First-principles data

- RuWO5 (Amm2): DFT (PBEsol) density of states at the Fermi level 0.238 states/eV per atom, G_Hill 93.48 GPa, Young's modulus E in the Hill approximation 245.5 GPa
- Cu12AlZnBi2 (P-6m2), uniaxial strain ∥ [11-20]: -2.4%: DFT (PBEsol) average volume per atom 13.6 A^3/atom
- Ga6Al2NP7 (Pm): RPBE (remark: doubtful: it includes the strain energy of another functional's geometry) formation energy -0.38 eV/atom
- InAuS3 (Cc), +1.5% isotropic strain within the (001) plane: DFT (PBEsol) average volume per atom 23.7 A^3/atom
- TiPtPd2Si4 (Pm): r2SCAN meta-GGA density of states N(E) averaged over approximately E_F ± 0.2 eV 0.441 states/eV per atom
- ordered In0.75Ga0.25P (P-43m), uniaxial strain ∥ [110]: -2.4%: PET-OMat-S (machine-learned potential) strain energy 4.259 meV/atom, uniaxial stress (tension positive) -2.292 GPa
- ordered In0.5Ga0.5S (P-6m2), uniaxial strain ∥ [0001]: +3%: SevenNet-l3i5+D3(BJ) (machine-learned potential) average volume per atom 24.6 A^3/atom
- Sr2HfNbO6 (P4/mmm): DFT (PBEsol) formation energy -3.20 eV/atom
- Li3SrAlTe4 (P-43m): DFT (PBE) average volume per atom 31.9 A^3/atom
- RbBiRu2O6 (P4/mmm): r2SCAN meta-GGA density of states N(E) averaged over approximately E_F ± 0.2 eV 0.416 states/eV per atom
- Re6PbGeC2 (P4/mmm): DFT (PBE) density of states N(E) averaged over approximately E_F ± 0.2 eV 0.979 states/eV per atom
- Y2PBrCl2 (Pmmm): DFT (PBEsol) density of states N(E) averaged over approximately E_F ± 0.2 eV 0.255 states/eV per atom
- ordered Sc0.5In0.5N (C2/m), +1.6% uniaxial deformation along [001], cell otherwise fixed: DFT (PBE) strain energy 2.812 meV/atom, uniaxial stress (tension positive) 4.815 GPa
- Hf2TiO6 (P-3m1): DFT (PBEsol) formation energy -3.37 eV/atom
- MgCd2S3 (Pmn21): DFT (PBEsol) unit cell dimension a 4.086 Å, b 12.23 Å, c-axis lattice parameter 5.765 Å, ρ_calc 3.981 g cm⁻³, average nearest-neighbor distance 2.483 Å
- TiReS3Se (P3m1): PBE+D3(BJ) magnetic moment per atom 0.12 μ_B/atom